CaSbSc (P4/nmm, No. 129), neutral Sc vacancy (V(Sc)), 24-atom cell by r2SCAN+SOC => density of states within about 0.4 eV of the Fermi energy 0.817 states/eV per atom
Al8BaCa3 (R3m, No. 160), neutral Ba-on-Ca antisite (Ba(Ca)) (next to 12 Al, 3 Ba and 1 Ca), 48-atom cell by rVV10 => density of states within about 0.4 eV of the Fermi energy 0.519 states/eV per atom
Ba6PtSb2 (P31m, No. 157), As incorporated on the Sb sublattice (As(Sb)), 1 in 6 by r2SCAN+SOC => density of states within about 0.4 eV of the Fermi energy 0.855 states/eV per atom
W2TiSi2C5 (R3m) by MS-PBEl => density of states within about 0.4 eV of the Fermi energy 0.375 states/eV per atom